First-principles data

r2SCAN+U predicts that MnCo2MgO6 (R3) has an energy relative to competing phases of 52 meV/atom.

HSE predicts that Ta6Si2O11 (P-3m1) has a calculated energy band gap of 0.95 eV.

r2SCAN+DMFT at 600 K with no U on the anions gives VNb2O4 (Pbcn) a photon energy at which an insulator's DMFT absorption coefficient reaches 5 μm⁻¹ of 1.7 eV, a solar absorptance αs of the 200 nm insulating film (DMFT) of 49 %, a DMFT absorption coefficient at 633 nm of 10.5 per μm, a reflectance at a wavelength of 633 nm from dynamical mean-field theory of 31 % and a paramagnetic band gap in the DMFT optical calculation of 1.6 eV.

HSE gives USr2BaO6 (Pc) a volume per atom of 16.7 Å^3/atom.

HSE06, on the structure from r2SCAN gives SiC (R-3) a HSE06 electronic dielectric constant of 4.92. In the lab, SiC (phase not stated) shows an electronic permittivity of 6.7 (approximate).

HSE predicts that MoWGe2As2 (Cm) (temperature: 300) has a lattice thermal conductivity along the most conductive direction at 300 K from the Boltzmann transport equation with HSE06 of 21.78 W/(m·K), a HSE06-BTE average κ_lat at 300 K with no isotope scattering of 21.99 W/(m·K), a Γ_4ph/Γ_total of heat-carrying modes (300 K, BTE, HSE06) of 2.4 %, a cutoff MFP giving half of the total lattice thermal conductivity at 300 K by the BTE with the HSE06 hybrid functional of 83.2 nm, a lattice thermal conductivity κa at 300 K (Boltzmann transport, HSE06 hybrid functional) of 21.20 W/(m·K) and a κph,b (300 K, HSE06 BTE) of 21.78 W/(m·K).

r²SCAN gives Ru2Ta3 (P4/nmm) a shear modulus G of 75 GPa and an elastic modulus of 204 GPa.

r2SCAN+U gives OsFeCa2O6 (P2_1) a largest atom-resolved magnetic moment of 3.85 μ_B, a magnetization of 0.00 T and a min(E_non-FM) − EFM of -227 meV per magnetic atom.